PBEsol on r²SCAN geometries run on RuTi in Pm-3m, In diffusion by exchange with a vacancy, on Ti's site, paired with a vacancy of Ti (remark: not checked against measurements) finished: E_b(solute–vacancy), with E_b > 0 for attraction = -0.17 eV